DFT results

Cu2NiIn (P4/mmm) | LDA | near-Fermi-level density of states (DOS, window half-width ≈ 0.2 eV): 0.463 states/eV per atom | mean Fermi velocity ⟨vF⟩: 6.144 10⁵ m/s